According to GGA-PBEsol, a (001)-oriented surface of monoclinic BaSiSe<sub>3</sub> in C2/m (5.3 Å thick film) has a surface energy of 0.14 J/m^2.
At the vdW-DF2 level, a (010)-oriented surface of orthorhombic AlGa<sub>2</sub>PAs<sub>2</sub> in Imm2 (4.0 Å thick film) (remark: doubtful: it includes the strain energy of another functional's geometry) shows a surface energy of 0.55 J/m^2.
According to HSE, a (10-10)-oriented surface of hexagonal AlLa<sub>6</sub>Te<sub>2</sub> in P-62m (22.4 Å thick film) (remark: doubtful: it includes the strain energy of another functional's geometry) has a surface energy of 0.59 J/m^2.
At the GGA-PBEsol level, a (010)-oriented surface of monoclinic AlIn<sub>4</sub>P<sub>2</sub>Sb<sub>3</sub> in Cm (8.7 Å thick film) shows a surface energy of 0.49 J/m^2.